Calculated properties

c-BN, point defect Cr$_{B}$, charge 0, spin 3/2, about C2v symmetry, nucleus: B with 4 N at 1.49 to 1.58 Å, 2.64 Å from the atom with the most spin, mean of 2 alike by PBEsol on HSE06 geometries -> a$_{iso}$(¹¹B) 3.29 MHz, dipolar hyperfine coupling T of ¹¹B (A∥ = a$_{iso}$ + 2T) 1.23 MHz, C$_Q$(¹¹B) 0.32 MHz, ∫(ρ↑ − ρ↓) dV over the atom's Voronoi cell 0.021 electrons